## MnGa2S2Se2 (space group C2)
r²SCAN+rVV10 results
largest single-site spin moment (m_max): 4.365 μ_B